compound; space group; functional; C44 [GPa]; VRH Poisson's ratio; longitudinal wave speed c_L in a polycrystal [km/s]; transverse wave speed c_T in a polycrystalline solid [km/s]; Debye temperature from elastic constants [K]
Y₃SbTe₂; P3̄m1, trigonal; PET-OMat-S (machine-learned potential); 45.58; 0.317; 3.940; 2.042; 220.0
Rh₃PdGa₂; P3̄m1, trigonal; PET-OMat-S (machine-learned potential); 58.87; 0.366; 4.905; 2.256; 311.4
MgRuPd₂; P4/mmm, tetragonal; PET-OMat-S (machine-learned potential); 76.42; 0.349; 4.731; 2.278; 307.4
HfZrTiN₃; P6̄m2, hexagonal; PET-MAD-S 1.6 (machine-learned potential); 148.1; 0.205; 7.289; 4.442; 656.2